Compound; Functional; Distance to the next valence band [eV]
sulvanite-type copper vanadium selenide; r²SCAN; 0.00